Simulation summary

compound & symmetry & case & functional & remark & result \\
\hline
Sr5Ge2Sb & Fmmm & neutral Ge vacancy, 32-atom host supercell & rev-vdW-DF2 & - & density of states within about 0.4 eV of the Fermi level 0.452 states/eV per atom \\
Pd8Cu & I4/mmm & (110) surface, 11.5 Å thick film & r2SCAN+SOC & - & density of states within about 0.2 eV of the Fermi level 1.508 states/eV per atom \\
indium vanadate & Pnc2 & neutral vanadium vacancy, relative to the pure elements, supercell of 24 atoms & HSE06 & doubtful: it includes the strain energy of another functional's geometry & defect formation energy 16.07 eV \\
fcc iridium & Fm-3m & substitutional Re impurity, 1.85% Re substitution & MS-PBEl & - & density of states within about 0.4 eV of the Fermi level 0.849 states/eV per atom \\
CrPd8 & I4/mmm & (100) surface, 12.3 Å thick film & PET-OMat-S (machine-learned potential) & not the ground state & surface energy 1.66 J/m2 \\
Bi2Sb2STe5 & Cm & sheet, 2 layers & r2SCAN+D3(BJ) & - & ionization energy 5.10 eV \\
La8Pd2Se2S3O & C2/m & - & PBEsol & - & energy of formation -1.79 eV/atom \\
Ca2Pd2Ge & C2/c & (010) surface, 11.2 Å film & HSE06 & - & work function 3.37 eV \\
ScPdAuAg & I-4m2 & (100) surface, 4.0 Å thick film & r²SCAN & - & mean distance to the nearest neighbour 2.724 Å; distance between the film's outermost nuclei 2.675 Å; shortest distance between two atoms 2.651 Å \\
Mg2MnCl6 & - & sheet & TASK & - & electron affinity 2.73 eV \\
Sr3B2O6 & R-3c & - & vdW-DF3-opt1 & - & calculated widest gap near the Fermi level 4.426 eV; calculated gap between filled and empty levels 4.426 eV \\
WTi2O6 & C222 & Nb-on-W substitution, 1 out of 4 & HSE06 & - & density of states within about 0.4 eV of the Fermi level 0.145 states/eV per atom; spin polarisation near the Fermi level 87.03 %; net spin moment of the cell 7 μB; largest spin moment on one atom 0.649 μB \\
hcp nickel & - & - & PBEsol+DMFT & - & largest lasting moment of a d shell in the paramagnet 0.326 μB; largest instantaneous moment of a d shell 1.040 μB \\
Ti5As2S & Pbam & (010) surface, 15.1 Å thick film & r²SCAN & - & mean distance to the nearest neighbour 2.418 Å; distance between the film's outermost nuclei 13.89 Å; shortest distance between two atoms 2.221 Å \\
Hg2Zn4S2Te3Se & Cm & - & Stillinger-Weber (force field) & - & bulk modulus 71 GPa \\
Li4ScIn3Te8 & C2/m & - & PBEsol & doubtful: the gap is so narrow that the bands may be crossed or inverted & calculated band gap 0.06 eV \\
ZrSe2Br2 & P-1 & - & rVV10 & - & bulk modulus 25 GPa \\
dipotassium disulfide & P-62m & - & PBE0@PBE & - & calculated widest gap near the Fermi level 3.401 eV; calculated gap between filled and empty levels 3.401 eV \\
Ti4Fe2Ir4Pd2ZnGa3 & Fmm2 & - & HSE06 & - & net moment 0.25 μB/atom \\
potassium hexabromoiridate(IV) & C2/m & (001) surface, 5.9 Å thick film & HSE06 & doubtful & electron affinity 5.68 eV \\
Rb2KAu3Bi2 & R-3m & Se substituting for Bi, 1 in 8 & PBEsol & doubtful & substitution energy -0.57 eV \\
Zr3Cr8Al & P3m1 & W-on-Zr substitution (next to 12 Cr and 4 Zr), 1 out of 9 & optB88-vdW & doubtful: it includes the strain energy of another functional's geometry & substitution energy 0.27 eV \\
Pt2Al3 & P-3m1 & Ru substituting for Pt, 1 in 18 & HISS & - & density of states within about 0.4 eV of the Fermi level 0.178 states/eV per atom \\
Mn2CoAl & F-43m & Ge substituting for Co, 1 in 8 & PBEsol & doubtful & calculated gap between filled and empty levels 0.000 eV \\